Simulation summary

LiNbO3-type ZnSnO3 (R3c), Bi substituting for Zn, 1 in 8 by r2SCAN => unit-cell parameter a 5.367 Å, cell length c 14.07 Å, mean dopant–neighbour distance over the 3 closest atoms 2.261 Å, change in cell volume per atom 4.125 %
YTaN2O (Pmc21), Lu substituting for Y (next to 6 N and 2 O), 1 in 8 by r2SCAN => unit-cell parameter a 7.848 Å, lattice parameter b 5.490 Å, cell length c 5.693 Å, mean dopant–neighbour distance over the 8 closest atoms 2.496 Å, change in cell volume per atom -0.427 %